Computed values

| Crystal | Space group | Case | Method | Remark | Result |
|---|---|---|---|---|---|
| cubic NbVF6 | Fm-3m, #225 | neutral F self-interstitial (F_i), 32-atom simulation cell | DFT (LDA) | not the ground state | DOS within ~0.4 eV of EF 0.647 states/eV per atom; near-EF spin polarization -35.26 %; total magnetization of the cell 9.001 μB; maximum atom-resolved spin moment 2.362 μB |
| Sc2TeSe | P-6m2 | neutral Se-on-Te antisite, 48-atom cell | r2SCAN+rVV10 | - | DOS within ~0.4 eV of EF 0.695 states/eV per atom |
| hexagonal Zr5Pb3Sb | P6_3/mcm, #193 | Al dopant on a Pb site (Al_Pb), 1 of 12 replaced | DFT (LDA) | - | DOS within ~0.4 eV of EF 0.551 states/eV per atom |
| monoclinic TaSn2PtSe8 | Pm, #6 | - | HISS | - | DOS within ~0.4 eV of EF 0.161 states/eV per atom |
| orthorhombic Sr2CuO3 | Immm, #71 | H dopant on an O site (H_O) (next to 2 Cu), x_H = 16.7% | hybrid DFT (HSE06) | - | DOS within ~0.4 eV of EF 0.152 states/eV per atom |
| orthorhombic MgLa2Zn4In3 | C222, #21 | Pb dopant on an In site (Pb_In) (4-fold site), 1 of 9 replaced | SG4 | - | DOS within ~0.4 eV of EF 0.375 states/eV per atom |
| VIr3 | Pm-3m | Pt substituting for V, 1 in 8 | DFT (r2SCAN) | - | DOS within ~0.4 eV of EF 0.673 states/eV per atom |
| monoclinic RhCo3Ni2 | Pm, #6 | - | r2SCAN+rVV10 | - | DOS within ~0.4 eV of EF 0.843 states/eV per atom; near-EF spin polarization -63.55 %; maximum atom-resolved spin moment 2.039 μB |
| hexagonal Zr5Al4 | P6_3/mcm, #193 | In dopant on an Al site (In_Al) (13-fold site), 1 of 16 replaced | DFT (LDA) | - | DOS within ~0.4 eV of EF 0.913 states/eV per atom |
| monoclinic Mg2Ga2Al3 | C2/m, #12 | Si dopant on a Ga site (Si_Ga), 1 of 8 replaced | MS-PBEl | - | DOS within ~0.4 eV of EF 0.293 states/eV per atom |
| cubic TiMo2Al | F-43m, #216 | Ni dopant on an Al site (Ni_Al), 1 of 16 replaced | DFT (PBEsol) | - | DOS within ~0.4 eV of EF 0.825 states/eV per atom |
| cubic YAuAgAl | F-43m, #216 | neutral Y-on-Au antisite defect (Y_Au), 32-atom simulation cell | TPSS | - | DOS within ~0.4 eV of EF 0.408 states/eV per atom |